a-InGaZnO (In:Ga:Zn = 1:3:6), Ga atom (bonded to 4 O; 3.57 Å from the defect) at an O vacancy holding one H (charge +1; as H on metal; the missing O was bonded to 1 In, 1 Ga and 2 Zn; nearest metals Ga at 1.9 Å, Zn at 2.0 Å, Zn at 2.4 Å, In at 2.8 Å and Zn at 3.6 Å) / LAK on r2SCAN geometries (remark: such values missed their lab check; a learned potential made the glass) / C_Q(⁷¹Ga) 22.8 MHz
pristine Cu(111), RuO4 adsorbed on a full inhibitor layer of pyrrole (bound by pyrrole → C4H4N* + ½ H2; 4.0 per nm²), less one molecule per cell,, 1.48 nm² cell / r2SCAN+rVV10 (remark: not checked against measurements) / energy of molecular adsorption, with negative values meaning bound -3.55 eV